DFT (LDA) predicts that ordered Hg0.5Mg0.5S [P3m1] has a mh* (harmonic average over directions) of 0.303 mₑ, a shear modulus (VRH average) of 16.32 GPa, a VRH Young's modulus of 45.10 GPa, a C11 of 87.69 GPa and a C12 of 56.25 GPa.